DFT results

Calculations on silica [C2/m] with r²SCAN yield a D$_{calc}$ of 1.71 g/cm^3. As measured, SiO2 (hexagonal) has a density of 2650 kg/m³ (298 K).
With r2SCAN+rVV10, we obtain for CsScSnCl$_{6}$ [P312] (remark: elastically unstable) a D$_{calc}$ of 2.70 g/cm^3.
With r²SCAN, we obtain for Ba2NiPt4Sb3 [P-4m2] a D$_{calc}$ of 10.6 g/cm^3.
Calculations on dibasic lead sulfate [Cmcm] with r2SCAN+rVV10 yield a D$_{calc}$ of 7.11 g/cm^3. As measured, Pb3O2(SO4) (β, monoclinic, P21/m) has a density of 7.59 g/cm³.
Calculations on MgTi$_{2}$C [R$\bar{3}$m] with r²SCAN (remark: elastically unstable) yield a D$_{calc}$ of 3.57 g/cm^3.
Calculations on LiVS2 [P-3m1] with r²SCAN yield a D$_{calc}$ of 3.21 g/cm^3.
Calculations on TiMnFeSb [F$\bar{4}$3m] with r²SCAN (remark: elastically unstable) yield a D$_{calc}$ of 7.62 g/cm^3.
Calculations on Au$_{4}$In$_{3}$ [I4/mmm] with r²SCAN yield a D$_{calc}$ of 13.2 g/cm^3.